Formula & Symmetry & Theory & Result \\
\hline
IrMg$_{2}$MnO$_{6}$ & R3, rhombohedral & r2SCAN+U & DOS at the Fermi level (SOC included) 0.23 per eV per atom \\
V2IrN & R-3m & r2SCAN meta-GGA & DOS at the Fermi level (SOC included) 0.52 per eV per atom; atomisation energy per atom including spin-orbit effects 6.03 eV per atom \\
Sr2Ir2ZnGa & Ibam & r2SCAN meta-GGA & DOS at the Fermi level (SOC included) 0.23 per eV per atom \\
Al$_{5}$Ba$_{3}$SnSr$_{2}$ & P$\bar{6}$m2, hexagonal & r2SCAN meta-GGA & DOS at the Fermi level (SOC included) 0.41 per eV per atom \\
AuSbS & P213 & r2SCAN meta-GGA & DOS at the Fermi level (SOC included) 0.59 per eV per atom \\
Ca$_{3}$Pt$_{4}$Si$_{4}$ & Immm, orthorhombic & r2SCAN meta-GGA & DOS at the Fermi level (SOC included) 0.48 per eV per atom; atomisation energy per atom including spin-orbit effects 5.08 eV per atom \\
AuRhSn$_{4}$ & P4/mmm, tetragonal & r2SCAN meta-GGA & DOS at the Fermi level (SOC included) 0.35 per eV per atom \\
Pa$_{2}$Si$_{3}$Zn & P$\bar{6}$m2, hexagonal & r2SCAN meta-GGA & DOS at the Fermi level (SOC included) 1.01 per eV per atom \\
CuLaPtSn$_{2}$ & P2$_{1}$/m, monoclinic & r2SCAN meta-GGA & DOS at the Fermi level (SOC included) 0.42 per eV per atom \\
RhSn & P6/mmm, hexagonal & r2SCAN meta-GGA & DOS at the Fermi level (SOC included) 0.28 per eV per atom \\
ThNiSnH2 & P63/mmc & r2SCAN meta-GGA & DOS at the Fermi level (SOC included) 0.08 per eV per atom \\
Pd2Au2Sn & Imma & r2SCAN meta-GGA & DOS at the Fermi level (SOC included) 0.42 per eV per atom \\
MgSnTa & P4/nmm, tetragonal & r2SCAN meta-GGA & DOS at the Fermi level (SOC included) 0.37 per eV per atom \\
Y4SnCBi & Cmcm & r2SCAN meta-GGA & DOS at the Fermi level (SOC included) 0.59 per eV per atom \\
Au$_{3}$Ba$_{6}$Ir & P2$_{1}$/c, monoclinic & r2SCAN meta-GGA & DOS at the Fermi level (SOC included) 0.59 per eV per atom \\
AuPtZn$_{2}$ & P4/mmm, tetragonal & r2SCAN meta-GGA & DOS at the Fermi level (SOC included) 0.30 per eV per atom \\
HfMgZr & I4mm, tetragonal & r2SCAN meta-GGA & DOS at the Fermi level (SOC included) 0.55 per eV per atom; atomisation energy per atom including spin-orbit effects 4.43 eV per atom \\
AuFeTi$_{2}$ & P4/mmm, tetragonal & r2SCAN meta-GGA & DOS at the Fermi level (SOC included) 0.71 per eV per atom \\
AgIr$_{2}$Y$_{3}$ & P4/mmm, tetragonal & r2SCAN meta-GGA & DOS at the Fermi level (SOC included) 0.55 per eV per atom \\
AgI$_{3}$Rb & Cmc2$_{1}$, orthorhombic & r2SCAN+rVV10 & DOS at the Fermi level (SOC included) 0.11 per eV per atom \\
Ru$_{5}$Ti$_{4}$W & P4/mmm, tetragonal & r2SCAN meta-GGA & DOS at the Fermi level (SOC included) 0.43 per eV per atom; atomisation energy per atom including spin-orbit effects 6.28 eV per atom \\
Sc3HfAl4 & Pmma & r2SCAN meta-GGA & DOS at the Fermi level (SOC included) 0.57 per eV per atom; atomisation energy per atom including spin-orbit effects 4.48 eV per atom \\
PdPt$_{2}$Y$_{2}$ & P4/mbm, tetragonal & r2SCAN meta-GGA & DOS at the Fermi level (SOC included) 0.43 per eV per atom \\
Y3NiAl3Sn2 & P-62m & r2SCAN meta-GGA & DOS at the Fermi level (SOC included) 0.53 per eV per atom \\
Ni$_{2}$W & Immm, orthorhombic & r2SCAN meta-GGA & DOS at the Fermi level (SOC included) 0.57 per eV per atom; atomisation energy per atom including spin-orbit effects 5.60 eV per atom \\
IrSn$_{2}$Sr & Cmcm, orthorhombic & r2SCAN meta-GGA & DOS at the Fermi level (SOC included) 0.44 per eV per atom \\
Gd$_{3}$Li$_{4}$Pb$_{4}$ & Immm, orthorhombic & r2SCAN meta-GGA & DOS at the Fermi level (SOC included) 0.24 per eV per atom \\
Fe$_{3}$Hf$_{2}$Zn & P6$_{3}$/mmc, hexagonal & r2SCAN meta-GGA & DOS at the Fermi level (SOC included) 0.53 per eV per atom; atomisation energy per atom including spin-orbit effects 4.76 eV per atom \\
TiMnPt2 & P4/mmm & r2SCAN meta-GGA & DOS at the Fermi level (SOC included) 0.76 per eV per atom; atomisation energy per atom including spin-orbit effects 5.39 eV per atom \\
Ga$_{2}$Pt$_{9}$Sn & P4/mmm, tetragonal & r2SCAN meta-GGA & DOS at the Fermi level (SOC included) 0.42 per eV per atom \\
Au$_{2}$BaMgZn & I$\bar{4}$m2, tetragonal & r2SCAN meta-GGA & DOS at the Fermi level (SOC included) 0.40 per eV per atom \\
PuAl2 & Fd-3m & r2SCAN meta-GGA & DOS at the Fermi level (SOC included) 1.01 per eV per atom \\